Formula; Case; Theory; Remark; H–O separation at the saddle point for the bond that forms [Å]; dTS(O–H) of the bond cleaved in the reaction [Å]; O-Cu interatomic distance at the TS geometry (min. of 3 bonds broken in the reaction) [Å]; Longest oxygen–copper distance in the transition state among the 3 such bonds broken in the reaction [Å]; Lower bound on the imaginary frequency of the transition state [cm^-1]
bare Cu(111); "reaction C8H18O3P* + H2O → OctPO3H2 + OH* at a full inhibitor layer of octylphosphonic acid (bound by OctPO3H2 → PC8H18O3* + ½ H2; 5.4 per nm²), 1.48 nm² cell"; r2SCAN+rVV10; "an unconfirmed saddle; other bonds change too"; 1.21; 1.15; 1.97; 2.88; 43